| compound | space group | system | theory | remark | result |
|---|---|---|---|---|---|
| MoHf<sub>2</sub>SiC<sub>4</sub> | P3m1 | point defect Ti<sub>Hf</sub> (site 1 of 2), substituted fraction x = 1/8 | PBEsol | - | density of states within about 0.4 eV of the Fermi level 0.473 states/eV per atom |
| SnMg<sub>2</sub>P<sub>2</sub> | P-4m2 | - | BLYP | - | density of states within about 0.4 eV of the Fermi level 0.417 states/eV per atom; highest zone-centre vibration of the computed cell 244.4 cm⁻¹ |
| Al<sub>2</sub>NiCu<sub>5</sub> | Pn-3m | - | PBE | - | density of states within about 0.4 eV of the Fermi level 0.376 states/eV per atom |
| NbTa<sub>2</sub>C<sub>3</sub> | Fmmm | - | PBE | - | density of states within about 0.4 eV of the Fermi level 0.310 states/eV per atom |
| MgLi<sub>7</sub> | P-6m2 | point defect Ag<sub>Mg</sub>, substituted fraction x = 1/6 | PBEsol | - | density of states within about 0.4 eV of the Fermi level 0.448 states/eV per atom |
| Al<sub>3</sub>Mg | Cmmm | neutral point defect V<sub>Al</sub> (next to 10 Al and 2 Mg), calculated in a cell of 32 atoms | PBEsol | doubtful | density of states within about 0.4 eV of the Fermi level 0.385 states/eV per atom |
| NbTiBa<sub>2</sub>O<sub>6</sub> | P4/mmm | - | LDA | - | density of states within about 0.4 eV of the Fermi level 0.211 states/eV per atom |
| K | Fm-3m | - | r2SCAN+D4 | - | density of states within about 0.4 eV of the Fermi level 0.767 states/eV per atom |
| NiCo<sub>2</sub>Si<sub>6</sub> | Immm | neutral point defect V<sub>Si</sub> (4-fold site), calculated in a cell of 36 atoms | PBE | - | density of states within about 0.4 eV of the Fermi level 0.321 states/eV per atom |
| Sn | Cmce | point defect Pb<sub>Sn</sub> (11-fold site), doped with 12.5% lead | MS2 | - | density of states within about 0.4 eV of the Fermi level 0.547 states/eV per atom |
| Pt3TeS3Se2 | Cm | - | PBE+D3(BJ) | doubtful | density of states within about 0.4 eV of the Fermi level 0.235 states/eV per atom |
| WNbS<sub>4</sub> | - | point defect P<sub>S</sub> (next to 1 Nb and 2 W) in a sheet, doped with 6.25% phosphorus | PBEsol | - | density of states within about 0.4 eV of the Fermi level 0.497 states/eV per atom |
| ThCr2Si2-type Ni<sub>2</sub>BaAs<sub>2</sub> | - | point defect P<sub>As</sub>, doped with 10% phosphorus | PBE | - | density of states within about 0.4 eV of the Fermi level 0.764 states/eV per atom |
| Si2CGe | P63mc | Ga substituting for Si (3-fold site), 25% Ga | RPBE | - | density of states within about 0.4 eV of the Fermi level 0.156 states/eV per atom |
| Pd<sub>2</sub>CaGe<sub>2</sub> | I4/mmm | point defect Hf<sub>Ca</sub>, substituted fraction x = 1/5 | PBEsol | - | density of states within about 0.4 eV of the Fermi level 0.525 states/eV per atom |
| CaScPt4 | F-43m | neutral Sc-on-Ca antisite, 24-atom cell | PBEsol | - | density of states within about 0.4 eV of the Fermi level 0.673 states/eV per atom |
| Ni<sub>3</sub>CoZrHfSi<sub>4</sub> | P2 | - | r2SCAN | - | density of states within about 0.4 eV of the Fermi level 0.448 states/eV per atom; spin polarisation near the Fermi level -0.31 %; largest spin moment on one atom 1.006 μB; energy of mixing from Hf2CoNi3Si4 and Zr2CoNi3Si4 in the C222 structure 0.384 meV/atom |
| Hf3CN2 | P2/m | S substituting for N (site 1 of 3), 1 in 8 | rSCAN | - | density of states within about 0.4 eV of the Fermi level 0.257 states/eV per atom |
| Al<sub>2</sub>Zn | P-3m1 | point defect Ga<sub>Al</sub>, biaxially strained by -3% in the (0001) plane ({111} in cubic notation), 12.5% replaced by gallium | PBEsol | - | density of states within about 0.4 eV of the Fermi level 0.316 states/eV per atom |
| Al<sub>6</sub>NbTi | C2/m | - | PBE | - | density of states within about 0.4 eV of the Fermi level 0.320 states/eV per atom |
| WTaS<sub>2</sub>Se<sub>2</sub> | P3m1 | neutral point defect V<sub>Ta</sub>, calculated in a cell of 24 atoms | LDA | - | density of states within about 0.4 eV of the Fermi level 0.264 states/eV per atom |
| Re2MoO9 | Cmmm | P substituting for O (site 4 of 4), 1 in 18 | PBE | - | density of states within about 0.4 eV of the Fermi level 0.371 states/eV per atom |
| ordered NbW<sub>0.5</sub>Mo<sub>0.5</sub>S<sub>4</sub> | Pmm2 | point defect Ta<sub>Nb</sub> (site 2 of 2), substituted fraction x = 1/4 | optB88-vdW | doubtful: the cells may differ in a second way, such as a distortion that only some of them made, so their differences needn't come from the stated change | density of states within about 0.4 eV of the Fermi level 0.373 states/eV per atom |
| MoTiWS<sub>6</sub> | P3m1 | - | r2SCAN+D3(BJ) | - | density of states within about 0.4 eV of the Fermi level 0.179 states/eV per atom |
| WSiGe | Pmmn | - | rSCAN | - | density of states within about 0.4 eV of the Fermi level 0.161 states/eV per atom |
| Nb<sub>3</sub>TiC<sub>2</sub>N<sub>2</sub> | P-6m2 | - | r2SCAN | - | density of states within about 0.4 eV of the Fermi level 0.410 states/eV per atom |
| Si<sub>3</sub>C | P-4m2 | ε<sub>biaxial</sub> = +1.2%, strain plane (001) | r2SCAN | - | density of states within about 0.4 eV of the Fermi level 0.097 states/eV per atom |
| TiVHf<sub>2</sub>Si<sub>4</sub> | Pm | point defect Mo<sub>V</sub>, substituted fraction x = 1/4 | PBEsol | - | density of states within about 0.4 eV of the Fermi level 0.495 states/eV per atom |
| fcc Pd | - | - | WC | doubtful | density of states within about 0.4 eV of the Fermi level 1.663 states/eV per atom |
| alpha-Ti | - | neutral point defect C<sub>i</sub>, calculated in a cell of 36 atoms | LDA | - | density of states within about 0.4 eV of the Fermi level 1.213 states/eV per atom |
| Ru<sub>2</sub>Zr | P6<sub>3</sub>/mmc | - | r2SCAN | - | density of states within about 0.4 eV of the Fermi level 0.950 states/eV per atom |
| WTaSi<sub>4</sub> | C2/m | - | optB88-vdW | - | density of states within about 0.4 eV of the Fermi level 0.246 states/eV per atom |